[rSCAN] HfZr2S2Se2Te2 (Cm), +2.4% equibiaxial strain in (001), other strain components zero: density of electronic states g(E) within roughly 0.2 eV on either side of the Fermi level = 0.057 states/eV per atom
[DFT-LDA] TiVI6 (P-31m), on the lattice of ZrVI6: maximum local spin moment = 2.089 μB
[r2SCAN meta-GGA] Ni2C (I4/mcm) (remark: without LO-TO splitting): top zone-centre optical mode = 437 cm-1
[PET-MAD-S 1.6 (machine-learned potential)] Ga2AlN2As (P3m1), under 2 GPa: softest optical mode frequency at q = 0 (negative if unstable) = 46.91 cm-1
[DFT (PBEsol)] Sn2PbSi5 (P-42m), [001] axis strained uniaxially by -2.25%: volume per atom = 25 A^3/atom
[r2SCAN meta-GGA] Rb2MgCdF6 (Fm-3m), +0.75% biaxial strain in the (001) plane: volume per atom = 15 A^3/atom
[r²SCAN+D3(BJ)] BaO3 (Aea2): directionally averaged hole effective mass (harmonic mean) = 2.399 m_0
[vdW-DF2] SrPbAlTaO6 (F-43m): VRH shear modulus G = 89.62 GPa, Hill-averaged Young's modulus = 226.8 GPa, maximum zone-centre vibrational frequency of the computational cell = 782.3 cm-1, Voigt-Reuss-Hill Poisson ratio ν_VRH = 0.266, isotropic aggregate VP = 6.013 km/s, transverse acoustic velocity vT in polycrystalline form = 3.397 km/s